(K,Ta)-substituted perovskite BaTiO3 with 2 K_Ba and 2 Ta_Ti in a 8-f.u. cell, solid solution modeled by a single SQS, zero applied stress, Cm space group, a ≤ b ≤ c in pseudocubic notation by DFT-PBEsol (remark: not checked against measurements; the cell is polar, so this may be a frozen ferroelectric's response; includes local shifts around the defects) → polarization P from ionic displacements and formal charges 18.6 μC/cm2
adsorbate-free Cu(100), band of the symmetric Cu-N stretch of N bonded to two C and two Cu (mixed with the motion of the slab's own bonds; one mode per cell) at the reacting site after the step SiMe3(NMe2) → SiMe3* + NMe2*, cell area 1.0 nm² by rev-vdW-DF2 (remark: the product may have lower forms) → bond length averaged over the stretching bonds 2.007 angstrom
the gas-phase dissociation GaCl2(hmds)⁻ → GaCl(hmds) + Cl⁻, hmds: bis(trimethylsilyl)amido by ωB97M-V//ωB97X-D3(BJ) (remark: not checked against measurements) → energy of dissociation at 0 K 2.17 eV
antipolar Pbca-Hf0.25Zr0.75O2 with 6.25% of the host cations replaced by silicon, fully relaxed, single Zr23Hf7Si2O64 SQS by r2SCAN+rVV10 (remark: not checked against measurements) → pseudocubic short-axis length 5.005 angstrom, intermediate pseudo-cubic cell parameter 5.072 angstrom, largest pseudocubic lattice parameter 5.209 angstrom
β-Ga2O3 (C2/m), Be on Ga's site, on the Ga site with 4 O neighbours at a mean 1.84 Å, net spin 1 μB at charge 0 and 0 μB at charge -1 by HISS → configuration coordinate displacement ΔQ for the 0/-1 transition 3.06 amu^½ Å, maximum atomic displacement between charge states 0 and -1 0.39 angstrom
GaF3 bulk (R-3c), etch reaction GaF3(s) + 2 CH3SH(g) → GaF(SCH3)2(g) + 2 HF(g) by r2SCAN+rVV10 → energy change of the overall reaction per etched atom 2.50 eV
β-Si3N4 (P63/m), Si on N's site next to Ti on Si's site, charge +3, spin 1, on the N site with 3 Si at a mean 1.74 Å, about Cs symmetry, nucleus: Si with 3 N at 1.70 to 1.75 Å, 2.71 Å from the atom with the most spin, mean of 2 alike by DD-PBE0 on HSE06 geometries (remark: the isotropic part lacks core polarization) → isotropic part of the ²⁹Si hyperfine tensor -9.19 MHz, ²⁹Si anisotropic hyperfine parameter b (with A∥ = a + 2b) -2.46 MHz
amorphous In-Ga-Zn oxide (In:Ga:Zn = 4:1:1), O atom (bonded to 1 In and 3 Zn; 3.14 Å from the defect) at interstitial H (charge +1; as a hydroxyl; nearest metals Zn at 2.5 Å, In at 2.6 Å, In at 2.6 Å, In at 3.3 Å and Zn at 3.4 Å) by DFT (r2SCAN) (remark: not checked against measurements; a learned potential made the glass; without the cell's charged background, about 0.2 eV higher per unit of positive charge; with the core hole its sign may differ) → initial-state O 1s core-level shift (CLS) from the mean O binding energy in the defect-free film -0.04 eV, initial-state O 1s core-level binding energy shift relative to the same atom in the defect-free structure 0.06 eV
Si–Ge oxidation by H2O2(aq) in SiGe modeled as the SiH(OH)2-GeH3 cluster, 3 additional explicit waters, etchant concentration 1 mol L⁻¹, via a stepwise oxidation mechanism, not the lowest route located by LC-ωPBE-D3(BJ)/SMD//B3LYP-D4 (remark: this method missed its lab check; ωB97M-V's barriers for Ge and SiGe are far above those from measured etch rates) → Δ‡G at 25 °C (greatest increase from the reactants or any preceding local minimum) 122.0 kJ/mol
single Cu adatom on Pd-substituted Al(111) (Pd in 1/4 of the top layer) by DFT-PBEsol (remark: the same calculation in r2SCAN+rVV10 missed its lab check on metal adatoms; a lower site may have been missed; the adatom is metastable, as it's lower once it enters or rearranges the surface; the adatom is partly embedded, or the surface buckles under it; probably depends on the cell's size; the added element's arrangement is assumed) → E_ad, free-atom reference (negative for exothermic adsorption) -3.725 eV
monoclinic ZrO2, carbon at an interstitial site (C_i), total spin moment of 1 μB in the +3 charge state and 0 μB in the +2 charge state, with a metastable structure in the +2 charge state by DFT (r2SCAN) (remark: one charge is never the lowest (negative U); the host also self-traps holes; such energies were too low in their lab check) → vertical luminescence energy for valence-band hole capture, initial defect charge +2 0.11 eV, vertical excitation energy from the VBM to the defect level, initial charge state +3 3.42 eV
(101) surface of α-cristobalite SiO2 with a single-silanol density of 4.9 nm⁻², Hf atom (in C8H19HfN2O2; bonded to 2 N and 2 O, and to 2 O of the surface) of the adsorbed product of the step O-Hf(NEtMe)3* + AcOH → O-Hf(NEtMe)2(OAc)* + HNEtMe (earlier: Hf(NEtMe)4 binds at O-H and loses NEtMe as HNEtMe), surface coverage 0.61 nm⁻² by HSE06 ΔSCF on r2SCAN+rVV10 geometries (remark: not checked against measurements; the product may have lower forms; less sure for a transition metal in a compound) → Hf 4f7/2 binding energy shift relative to Hf bonded to 4 N in gas-phase Hf(NEtMe)4 1.01 eV
ordered In0.5Al0.5P (P-4m2), rhodium replacing indium (Rh_In), Δμ_i = 0 for all elements, relative to the elemental phases by hybrid DFT (HSE06) (remark: a hybrid suits this metal reservoir poorly; not checked against measurements) → formation energy for E_F in the middle of the band gap 1.39 eV, favoured charge state with the Fermi energy at the middle of the band gap 0.00 e, charge-state +2 formation energy (E_F at the VB maximum) 0.82 eV, charge-state +1 formation energy (E_F at the VB maximum) 0.83 eV, charge-state 0 formation energy (E_F at the VB maximum) 1.39 eV, charge-state -1 formation energy (E_F at the VB maximum) 2.57 eV
the transition state of the gas-phase silylation Mo(N(CH3)2)4 + SiH2Cl2 → Mo(N(CH3)2)3(SiHCl2) + HN(CH3)2, singlet path, step 1 of 2 by ωB97X-D3(BJ) → scissile Mo–N bond distance 2.05 angstrom, bond order (Mayer) of the Mo–N bond broken on going from reactants to products 0.64, scissile H–Si bond distance 1.92 angstrom, bond order (Mayer) of the H–Si bond broken on going from reactants to products 0.75, molybdenum–silicon distance for the bond that the reaction forms 4.40 angstrom, Mayer bond order of the Mo–Si bond formed in the reaction 0.03
ZnSe (F-43m), under uniaxial tension along [110], all other stress components relaxed by RPBE → true stress in tension at 30% strain 7.65 GPa
silicon (100) (clean p(2×2) buckled-dimer starting surface, added chlorine coverage 10.2 nm⁻²), one impact of a neutral 15 eV Ar atom, perpendicular incidence, path 1.55 Å from one Cl lying 0.7 Å below the top and 1.81 Å from a second Cl lying 1.9 Å below the top, slab temperature 0 K by r2SCAN molecular dynamics (remark: not checked against measurements; one trajectory, not a mean) → final polar angle of the scattered Ar atom relative to the surface normal 21 degrees, angle through which the reflected Ar projectile is deflected from its original direction 159 degrees
BiSbTe3 (P2/m), fluorine at an interstitial site (F_i), atomically ordered alloy by r2SCAN+rVV10 → Bader charge on F for defect charge state q = +1 -0.79 e, Bader charge on F for defect charge state q = -1 -0.83 e
amorphous 3:2:1 indium-gallium-zinc oxide, Zn atom (bonded to 5 O; 3.73 Å from the defect) at an O vacancy (charge 0; the missing O was bonded to 2 In, 1 Ga and 1 Zn; nearest metals Ga at 1.5 Å, In at 2.1 Å, In at 2.6 Å, Zn at 2.9 Å and Zn at 3.0 Å) by DFT (r2SCAN) (remark: not checked against measurements; a learned potential made the glass; with the core hole its sign may differ) → initial-state Zn 1s core-level shift (CLS) from the mean Zn binding energy in the defect-free film -0.03 eV, initial-state Zn 1s core-level binding energy shift relative to the same atom in the defect-free structure 0.01 eV
amorphous 3:1:2 indium-gallium-zinc oxide, In atom (bonded to 6 O; 3.92 Å from the defect) at an O vacancy holding two H (charge 0; as two H on metals; the missing O was bonded to 2 In, 1 Ga and 1 Zn; nearest metals In at 2.0 Å, In at 2.2 Å, Ga at 2.3 Å, Zn at 2.8 Å and Ga at 3.3 Å) by DFT (r2SCAN) (remark: not checked against measurements; a learned potential made the glass; includes a lasting rearrangement of the glass; with the core hole its sign may differ) → initial-state In 1s core-level shift (CLS) from the mean In binding energy in the defect-free film 0.12 eV, initial-state In 1s core-level binding energy shift relative to the same atom in the defect-free structure 0.12 eV
Ta (Im-3m), randomly distributed substitutional Rh on Ta sites, N_defects/N_sites = 12.0/100, static ions, directional average by PBEsol + Kubo-Greenwood → residual electrical resistivity 33.2 μΩ·cm, ratio of residual resistivity ρ_0 to defect content 2.8 μΩ cm per % of sites
a bilayer of WSiGeN4 (N-Si-N-W-N-Ge-N from the bottom) on WSi2N4 sliding from AbBcBbA BaAcAaB to AbBcBbA CbBaBbC stacking, sites lettered from the bottom, anions in capitals, strained to a common lattice by DFT (LDA) (remark: not checked against measurements) → lattice parameter a 2.908 angstrom, change in the vacuum-to-vacuum electric potential difference, top minus bottom -0.1 mV, switchable P_2D (half the absolute change in vertical dipole per area) 0.001 pC/m, sliding barrier (out of AbBcBbA BaAcAaB stacking) 45.59 meV per unit cell, sliding barrier per area (out of AbBcBbA BaAcAaB stacking) 6.226 meV/Å², sliding barrier (out of AbBcBbA CbBaBbC stacking) 0.19 meV per unit cell
metal-ferroelectric-metal stack of (001)-oriented P4mm PbZr0.5Ti0.5O3 and Rh(001) electrodes at zero bias, 16 cation planes thick, ending in (Zr,Ti)O2 below and PbO above, ordered alloy, fcc Rh strained to fit the film, single domain, polarized away from the top interface by HSE06 band edges on the r2SCAN+rVV10 line-up (remark: this method missed its lab check; the electrode is strained by up to 6.0%; an interface reacted) → E_C − E_F at the interface that the polarisation points away from 1.45 eV, φ_Bn at the interface where P points from the film into the electrode 1.04 eV, Φ_p (P pointing away from the interface) 2.08 eV, hole injection barrier at the electrode to which the polarization points 2.49 eV
hexagonal BN, hydrogen–carbon complex (H_i–C_B), at the measured lattice, charge +1, spin 1/2, about C3v symmetry, nucleus: N with 3 B at 1.47 Å, 1.79 Å from the atom with the most spin by hybrid DFT (HSE06) (remark: this charge is never the stable one) → p-orbital spin population in the atom's PAW sphere 0.075 electrons
hexagonal GaN, lithium–boron complex (Li_Ga–B_Ga), charge -1, C1 symmetry, local vibrational mode: the 6th highest of 9, in a phonon gap by DFT (r2SCAN) (remark: its lab check passed, but had no case like this) → Δω_harm (¹¹B→¹⁰B at defect B) 4.5 cm-1, harmonic wavenumber shift Δν for ¹⁵N-for-¹⁴N substitution at one nitrogen atom 1.60 Å from the defect's boron -3.9 cm-1
amorphous 1:1:4 indium-gallium-zinc oxide, mean spectrum of 8 random O atoms, defect-free quenched configuration #5, spectral broadening 1 eV, measured ZnO peak used as the energy calibration standard by r2SCAN with half a core hole (remark: not checked against measurements; a learned potential made the glass) → O K-edge peak absorption cross section (single peak) 1.00 Mb
adsorbate-free Mo(110), band of the bend of CH bonded to two C and Ru (mixed with the bend of CH bonded to two C and two Mo; the 6th highest in wavenumber of 6 such; 4 modes per cell) at the reacting site after the step RuCp2 → Ru(C5H5)* + C5H5*, cell area 1.1 nm² by r2SCAN+rVV10 (remark: not checked against measurements; the product may have lower forms) → integrated IR absorption intensity per cell, polarised along the surface normal 56 km/mol
Ti on Cu's site in amorphous Cu50Ta50, mean over sites by PBEsol on r2SCAN geometries (remark: not checked against measurements; a learned potential made the glass; only 1 site gave a value; sites were chosen for an easy hop of the host's atom) → vacancy binding energy, E_b, with a neighbouring Cu vacancy (positive if attractive) -0.14 eV
Si2N2O (Cmc2_1), interstitial calcium (Ca_i) diffusion, path: the lowest for long-range travel along one line, charge +2 by DFT-PBEsol (remark: not checked against measurements) → diffusion energy barrier 0.97 eV, migration volume (positive if pressure raises the barrier) 2.8 Å^3, biaxial strain sensitivity of the activation energy for migration, (001) plane, tension positive -30 meV/%, strain sensitivity of the diffusion (migration) barrier, ∂E_m/∂ε, uniaxial stress along [100], tension positive 23 meV/%
ferroelectric TaLiO3 (R3c), arsenic at an interstitial site (As_i), Δμ_i = 0 for all elements, relative to the elemental phases by hybrid DFT (HSE06) (remark: a lower state may be missing; an unsure finite-size correction; the guest may have taken a host atom's site; not checked against measurements) → formation energy for E_F in the middle of the band gap 0.76 eV
O-modified Ru(0001) (11.9 O nm⁻² added to the bare surface), recoil ejection of RuO from the surface, whole RuO group kicked away from the surface along its normal, ligands shared with neighbours included, 9 Ru-Ru, 2 Ru-O and 2 O-Ru surface bonds, Ru 1.20 Å below the topmost atom, 0.76 nm² slab cell at 0 K by r2SCAN molecular dynamics (remark: this method missed its lab check on differences between elements' cohesive energies; it probably has to squeeze past another atom; the threshold for a recoil of one of its atoms alone could be quite different) → threshold recoil energy (at which the Ru leaves as Ru) 10.4 eV
bare Ag(111) substrate, ordered monolayer of the alkyne C6H10 (R-C≡CH → RCC* + ½ H2, R = butyl), packing density 4.63 molecules/nm², 1 per supercell by r2SCAN+rVV10 on rev-vdW-DF2 geometries (remark: this kind of calculation missed its lab check; such changes were mostly too negative) → WF shift vs. uncoated substrate -1.59 eV
the reaction ZrCpCl3* + AlH3* → ZrCpCl2* + AlH3Cl* on Al-terminated D023-ZrAl3(110) by rev-vdW-DF2 (remark: this method puts whole depositions too far uphill) → ΔE of reaction with adsorbates at infinite separation -0.17 eV